compound	symmetry	case	functional	V/N [Å3/atom]
Al6NP5	#156	-	hybrid DFT (HSE06)	18.7
AlB3As4	R3m	-	GFN1-xTB (tight binding)	15.0
HfSSe	#156	under 1 GPa	DFT (LDA)	21.4
CdZn3Cu2Ru2	#69	-	hybrid DFT (HSE06)	13.9